## antifluorite disodium oxide (111) surface, film 12.8 angstroms in thickness
LDA results
VBM depth below vacuum: 3.40 eV

## monoclinic ZnWO4 (zinc tungsten oxide) (P2/c, no. 13), neutral W-site vacancy, 24-site supercell
PBEsol results
net μ_spin per cell: 6 Bohr magnetons